Computed values

formula  space group  system  theory  remark  formation energy [eV]
Ba2Sr7  P-31m  neutral Sr-on-Ba antisite, 27-atom cell, Ba-rich  r2SCAN  -  -0.03
Pb₄SSe₃  Imm2, No. 44  neutral S vacancy defect, pure-element reservoirs, 32-atom supercell  r2SCAN  doubtful: it includes the strain energy of another functional's geometry  2.39
MgZn3O4  Cc  neutral Zn interstitial, 32-atom cell, from the pure elements  MACE-MPA-0 (machine-learned potential)  -  3.77
Ti₅Ge₂Si  Fmmm, No. 69  neutral Si-on-Ti antisite (11-fold site), pure-element reservoirs, 32-atom supercell  r2SCAN  -  1.51
ZrSHBr  -  neutral S-on-Br antisite in a sheet, pure-element reservoirs, 48-atom supercell  optB86b-vdW  doubtful: it includes the strain energy of another functional's geometry  1.13
MgZr₂Pt₂  P4/mbm, No. 127  neutral H interstitial defect, pure-element reservoirs, 30-atom supercell  vdW-DF2  doubtful: it includes the strain energy of another functional's geometry  -0.27
TiNbMo₂  Fm3̄m, No. 225  neutral Ti vacancy defect, pure-element reservoirs, 32-atom supercell  PET-MAD-S 1.6 (machine-learned potential)  -  4.41
SrSnS₂F  P4/nmm, No. 129  neutral Sn vacancy defect, pure-element reservoirs, 40-atom supercell  PET-MAD-S 1.6 (machine-learned potential)  -  2.61
IrWO₅  Amm2, No. 38  neutral O vacancy defect (next to 1 Ir and 1 W), pure-element reservoirs, 28-atom supercell  vdW-DF-cx  doubtful: it includes the strain energy of another functional's geometry  3.96
LaFe4Cu3O12  Im-3  neutral La-on-Cu antisite, 40-atom cell, from the pure elements  PBEsol  doubtful  -4.98
Mg2Cu  Fddd  neutral Mg vacancy (site 1 of 2), 36-atom cell, Cu-rich  PBEsol  -  1.24
Cu₂GaAl₃  P4̄m2, No. 115  neutral Al vacancy defect (site 3 of 3), pure-element reservoirs, 48-atom supercell  PBEsol  doubtful  2.09